Compound, Symmetry, Case, Functional, Result
Y3InN, Pm-3m, "(111) surface, ending in N over Y3In and, on the other side, ending in Y3In over N", DFT-r2SCAN, surface energy averaged over both terminations 1.49 J m-2; azimuthally averaged mean surface stress (tensile > 0) 0.2 N/m
TiYGe, #129, "(1 0 1) slab, Y termination above Y and, on the other side, Ti termination above 2 Ge", DFT-r2SCAN, surface energy averaged over both terminations 1.70 J m-2; azimuthally averaged mean surface stress (tensile > 0) 0.6 N/m
Hg3MgSe4, #215, "(1 1 0) slab, Hg2Se2 termination above MgHgSe2 and, on the other side, MgHgSe2 termination above Hg2Se2", r2SCAN+rVV10, surface energy averaged over both terminations 0.37 J m-2; azimuthally averaged mean surface stress (tensile > 0) 0.3 N/m
C14 Al2Hf, -, "(10-11) slab, 2 Al termination above Al and, on the other side, Hf termination above HfAl", DFT-r2SCAN, surface energy averaged over both terminations 1.85 J m-2; azimuthally averaged mean surface stress (tensile > 0) 2.5 N/m
Mn2LaBaO6, #123, "(0 0 1) slab, Mn termination above 2 O and, on the other side, BaO termination above Mn", DFT-r2SCAN, surface energy averaged over both terminations 1.05 J m-2; azimuthally averaged mean surface stress (tensile > 0) 2.6 N/m
Ba2SbTeSe5, #36, "(0 0 1) slab, Se termination above Sb and, on the other side, Se termination above Te", r2SCAN+rVV10, surface energy averaged over both terminations 0.39 J m-2; azimuthally averaged mean surface stress (tensile > 0) 0.2 N/m
HgBa2S3, #62, "(0 0 1) slab, Ba termination above S and, on the other side, Hg termination above S", r2SCAN+rVV10, surface energy averaged over both terminations 0.55 J m-2; energy of occupied surface states above the valence band maximum 0.15 eV; azimuthally averaged mean surface stress (tensile > 0) 0.5 N/m
SnCdCa, #189, "(10-10) slab, Cd termination above Sn and, on the other side, SnCdCa termination above Cd", DFT-r2SCAN, surface energy averaged over both terminations 0.88 J m-2; azimuthally averaged mean surface stress (tensile > 0) 0.4 N/m
RhMnSrGe2, #119, "(1 0 3) slab, Rh termination above Ge and, on the other side, Mn termination above Ge", DFT-r2SCAN, surface energy averaged over both terminations 1.00 J m-2; azimuthally averaged mean surface stress (tensile > 0) 0.1 N/m
SnAuAs, #5, "(1 1 0) slab, half a layer of Sn termination above As and, on the other side, half a layer of Sn termination above Au", r2SCAN+rVV10, surface energy averaged over both terminations 0.91 J m-2; azimuthally averaged mean surface stress (tensile > 0) 0.4 N/m
PtMgPr, #189, "(11-20) slab, half a layer of Mg termination above 2 Pr and, on the other side, half a layer of Mg termination above 2 Mg", DFT-r2SCAN, surface energy averaged over both terminations 1.05 J m-2; azimuthally averaged mean surface stress (tensile > 0) 1.2 N/m
Cu3Ba2O5, #71, "(0 1 1) slab, O termination above Cu and, on the other side, Ba termination above O", DFT-r2SCAN, surface energy averaged over both terminations 0.98 J m-2; azimuthally averaged mean surface stress (tensile > 0) 2.0 N/m